r²SCAN+rVV10//rev-vdW-DF2 run on the reaction CHNH2* → CHNH* + H* on Al/Cu-terminated η2-CuAl(001) (axes b < c < a) (remark: the same calculation in rev-vdW-DF2 missed its lab check) finished: barrier height from the adsorbed reactant to the transition state = 1.08 eV
r2SCAN run on 3C-carborundum, carbon–boron complex (C_Si–B_Si), 3C polytype, charge 0, Cs symmetry, local vibrational mode: the 5th highest of 6, in a phonon gap (remark: its lab check passed, but had no case like this) finished: vibrational frequency in the harmonic approximation = 681 cm^-1, harmonic frequency with ¹³C substituted for ¹²C at the defect C atom = 678 cm^-1
HISS run on Ga vacancy near the interface of SiO2 on the polar faces of Al0.25Ga0.75N, 5.8 Å into the Al0.25Ga0.75N from interface 1, the metal face, (0001), of Al0.25Ga0.75N against SiO2, at a site bonded to 4 N, Fermi level at the VBM of Al0.25Ga0.75N, against α-Ga (remark: one site in one model; a broken-symmetry spin state; a hybrid's energy for a metal is a doubtful reference; not checked against measurements) finished: E_f (q = +1) = 6.47 eV
r2SCAN run on N on O's site with added H near the interface of amorphous Al2O3 on amorphous InGaZn4O7, 0.3 Å into the amorphous Al2O3 from interface 1 (remark: one site in one model; one charge is only metastable; the same calculation in HSE06 missed its lab check) finished: 0/-1 trap level above the valence band edge of amorphous InGaZn4O7 = 4.72 eV, 0/-2 trap level above the valence band edge of amorphous InGaZn4O7 = 3.08 eV, -1/-2 trap level above the valence band edge of amorphous InGaZn4O7 = 1.44 eV
r²SCAN+rVV10 run on erbium-doped HfO2 in the polar Pca2_1 phase, Er on 6.25% of cation sites with compensating V_O on 1.56% of O sites, (001)-oriented film at +2% biaxial strain, single Hf30Er2O63 special quasirandom structure, lowest unconstrained polarization-switching path found for 32 formula units (remark: the saddle is unconfirmed; 4f levels left out) finished: volume per cation at the transition state = 34.73 Å³, calculated bandgap (at the transition state) = 4.05 eV
r²SCAN ΔSCF on r²SCAN+rVV10 geometries run on bare Si0.5Ge0.5(100), with buckled dimers (p(2×2)), Cl atom (bonded to Si, and to Si of the surface) of intact adsorbed SiMe3Cl, coverage 0.82 per nm² (remark: its lab check passed, but had no case like this; one random arrangement of the alloy; at best metastable, as a reacted form is lower) finished: BE(Cl 2p3/2) relative to E_vac of the surface prior to adsorption (single-line experimental calibration) = 205.22 eV
r2SCAN run on amorphous In-Ga-Zn oxide (In:Ga:Zn = 1:3:2), O atom (of a hydroxyl; neighbours Ga at 1.98 Å (which has 3 O), Ga at 2.14 Å (5 O), In at 2.26 Å (5 O); H at 0.973 Å; 0.97 Å from the defect) at interstitial H (charge -1; as a hydroxyl; nearest metals Ga at 2.4 Å, Ga at 2.7 Å, Ga at 2.7 Å, Zn at 2.7 Å and Zn at 2.7 Å) (remark: such values missed their lab check; a learned potential made the glass; metals trap two of the electrons, and in HSE06 such forms are almost never as stable as charge +1; includes a lasting rearrangement of the glass) finished: ¹⁷O C_Q = -5.67 MHz, quadrupole asymmetry parameter η = 0.44
HSE06 run on isolated Pt adatom on an unsupported 1T-ZrS2 monolayer (remark: such sites, shapes and spins missed their lab check) finished: elevation of the platinum atom above the sheet's outer plane of atoms with charge -2 = 0.42 Å, net atomic charge of Pt from Bader analysis, charge state -2 = -0.33 e
ωB97M-V/C-PCM//B3LYP-D4 run on cleavage of Si-O in Si(OH)3-OB(OH)2 (cluster model for borosilicate glass) by OH⁻/N(CH3)4⁺ in aqueous media, associative route in 1 M pre-associated etchant with 3 extra explicit solvent waters (remark: this method missed its lab check) finished: Gibbs free energy of activation ΔG‡ at 25 °C for the greatest climb from the reactants or any previously reached minimum = 52.2 kJ/mol, base-10 logarithm of the per-bond Eyring rate in s⁻¹ at 25 °C and a pre-associated etchant concentration of 1 mol L⁻¹ = 3.6
PBEsol run on hydroxylated (101) face of α-cristobalite SiO2 with 4.9 OH nm⁻² present as single silanols, band of the antisymmetric C-H stretch of CH3 bonded to N (the higher in wavenumber of 2 such; 5 modes per cell) at the reacting site after the step O-H* + Mo(NMe2)4 → O-Mo(NMe2)3* + HNMe2, supercell cross-section 1.6 nm² (remark: the product may have lower forms) finished: avg. bond length (stretching bonds) = 1.102 Å
PBEsol (partly with r²SCAN force constants) + T-matrix and Boltzmann transport run on β-gallium sesquioxide [C2/m], gallium-site cerium, direction-averaged, octahedral Ga position, defect charge +1, N_defect = 1 x 10^20 cm^-3, carrier scattering of phonons omitted (remark: the same calculation in r2SCAN missed its lab check on dopants that give free carriers; the defect's scattering is probably a little low) finished: phonon thermal conductivity at 300 K with mean free paths limited to 20 nm by boundary scattering = 4.85 W/(m·K), phonon thermal conductivity at 300 K with mean free paths limited to 100 nm by boundary scattering = 7.05 W/(m·K), phonon thermal conductivity at 300 K with mean free paths limited to 1000 nm by boundary scattering = 9.84 W/(m·K)
HSE06 run on InGaZnO4 (indium gallium zinc oxide) [P2/m], gallium-site technetium, Ga and Zn ordered in rows, charge +1, spin 3/2, about Cs symmetry, nucleus: O with 1 Ga at 1.87 Å, 1 Tc at 1.96 Å and 1 Zn at 2.05 Å, 1.96 Å from the atom with the most spin, mean of 2 alike finished: principal component of A(¹⁷O) with the smallest absolute value = -8.55 MHz, ¹⁷O A-tensor eigenvalue of intermediate magnitude = -19.9 MHz, oxygen-17 hyperfine interaction tensor eigenvalue farthest from zero = -21.6 MHz, core-polarization contribution to the ¹⁷O isotropic hyperfine coupling constant = 4.31 MHz
optB88-vdW//rev-vdW-DF2 run on reaction Al(CH3)2Cl* → Al(CH3)Cl* + CH3* on Al-terminated RuAl(100) precovered with 3.1 (Cp) per nm², cell cross-section 1.61 nm^2 (remark: the same calculation in rev-vdW-DF2 missed its lab check on clean surfaces' barriers; the saddle has no imaginary mode on a rigid slab; any barrier to entering the layer is left out) finished: energy of the activated complex relative to the reactant in the gas phase = 0.15 eV
LDA run on ZrO2 in the centrosymmetric, antipolar orthorhombic Pbca structure, εxx = εyy = +1% referred to the polar phase's (011) plane, this phase's own lowest-energy orientation (remark: not checked against measurements) finished: total energy relative to the ferroelectric orthorhombic (Pca2_1) film = -9.8 meV per formula unit
rev-vdW-DF2 run on N2O on O-precovered Rh(111) (9.9 O/nm²), cell cross-section 1.01 nm^2 (remark: this method missed its lab check on clean surfaces; the search may have missed a lower arrangement of the layer) finished: adsorption energy (negative values indicate binding) = -0.22 eV
PBEsol ΔSCF on r²SCAN geometries run on HfZrO4 (hafnium zirconate) [Pc], tantalum–aluminum complex (Ta_Hf–Al_Hf), polar orthorhombic phase, Hf and Zr in alternate (001) planes, charge 0, atom: Ta with 7 O at 1.93 to 2.25 Å, part of the defect (remark: such values missed their lab check, which had only other elements; the frozen core may make Ta's shifts 10 to 20% too large) finished: Ta 4f XPS chemical shift vs. Ta on the Hf site (q = +1) = -0.33 eV
RPBE ΔSCF on r²SCAN+rVV10 geometries run on O-covered W(110) (0.50 ML, threefold sites, 2×1), surface W atom (bonded to H, O and 10 W, and to O of the adsorbate; 1.1 Å below the adsorbate-free surface's top heavy atom) beside the adsorbed product of the step H2O → OH* + H* (H2O dissociates at a bond to H), at a coverage of 0.88/nm² (remark: its lab check passed, but had no case like this; the product may have lower forms) finished: W 4f7/2 BE (vs. EF, one-point calibration to experiment) = 31.73 eV, W 4f7/2 CLS relative to the substrate component = 0.34 eV
r2SCAN run on amorphous mixed oxide of indium, gallium and zinc in the atomic proportions 3:2:1, Ga atom (bonded to 4 O; 2.64 Å from the defect) at an O vacancy holding two H (charge +2; as one H on metal and a hydroxyl; the missing O was bonded to 2 In and 2 Ga; nearest metals Ga at 1.7 Å, In at 2.3 Å, In at 2.4 Å, Ga at 2.6 Å and In at 3.5 Å) (remark: such values missed their lab check; a learned potential made the glass) finished: C_Q(⁷¹Ga) = -38.3 MHz, quadrupole asymmetry parameter η = 0.58
HSE06 run on paratellurite (tellurium(IV) oxide), tellurium-site erbium (remark: a charge may not be stable; not checked against measurements) finished: maximum stable charge state, q_max = 3 e
transition-state theory with Eckart tunneling on ωB97M-V//ωB97X-D3(BJ) run on gas-phase formation of TaH4I and SiH3I from TaH3I2 and SiH4 via ligand exchange (remark: not checked against measurements) finished: log10 of the high-pressure-limit rate constant (cm³ molecule⁻¹ s⁻¹) at 100 °C = -24.1, log10 of the high-pressure-limit rate constant (cm³ molecule⁻¹ s⁻¹) at 200 °C = -21.3, log10 of the high-pressure-limit rate constant (cm³ molecule⁻¹ s⁻¹) at 300 °C = -20.0, log10 of the high-pressure-limit rate constant (cm³ molecule⁻¹ s⁻¹) at 400 °C = -19.2
B2GP-PLYP-D3(BJ)//ωB97X-D3(BJ) run on gas-phase dissociative ionization e⁻ + InCl2(iPr-amd) → InCl(iPr-amd)⁺ + Cl + 2 e⁻, iPr-amd: N,N'-diisopropylacetamidinato (remark: not checked against measurements) finished: thermochemical threshold Eth(0 K) = 10.24 eV
PBEsol ΔSCF on HSE06 geometries run on Si3N4/Al0.25Ga0.75N stack with interfaces on the polar Al0.25Ga0.75N faces, Si atom (bonded to 3 N at 1.71 to 1.79 Å and 1 Se at 2.27 Å; bonded to the added Se; 2.1 Å into the amorphous Si3N4 from the interface at the metal face (0001) of Al0.25Ga0.75N) at an N dangling bond (backed by two Si and one Al) with Se in place of the N (charge 0; 1.4 Å into the amorphous Si3N4 from the interface at the metal face (0001) of Al0.25Ga0.75N) in a stack (remark: atoms' shifts narrowly missed their lab check; one small model of the interface; the frozen core made Si's shifts 12% too large in test molecules) finished: Si 2p core-electron binding energy shift (ΔCEBE), zeroed at the interior average of the amorphous Si3N4 film without the defect = -0.26 eV, Si 2p initial-state shift with respect to the average binding energy in the interior of the amorphous Si3N4 without the defect = 0.04 eV, screening contribution to the Si 2p binding-energy shift with respect to the average inside the a-Si3N4 without the defect = -0.30 eV
HSE06 ΔSCF on r²SCAN+rVV10 geometries run on HfO2 (amorphous, 6.7 surface F per nm²), O atom (bonded to C, and to 2 Hf of the surface) of intact adsorbed HCOOH, at a coverage of 0.84/nm² (remark: its lab check passed, but had no case like this; one small patch, and a learned potential made the glass; the surface is metastable, as it has a lower form; at best metastable, as a reacted form is lower; a bond of the surface opens) finished: BE(O 1s) relative to E_vac of the surface prior to adsorption (single-line experimental calibration) = 539.06 eV, O 1s CLS relative to the substrate component = 3.43 eV
RPBE//r²SCAN+rVV10 run on hydroxylated cubic bixbyite In2O3(111) with 3.4 bridging OH groups per nm², reaction O-H* + SiH2(NEt2)2 → O-SiH2(NEt2)* + HNEt2 (first ligand exchange), periodic surface cell, 1.78 nm² (remark: not checked against measurements; a more strongly bound state lies off this path) finished: pre-reaction adsorption energy, negative when bound = 0.95 eV